Computed values

Be1 Sc1 Si1 (space group P6₃/mmc) / r²SCAN / shear modulus 90 GPa / modulus of elasticity 210 GPa